Calculated properties

[r2SCAN meta-GGA] MgNb8C6As4 (space group P2/m): E_f = -0.57 eV atom⁻¹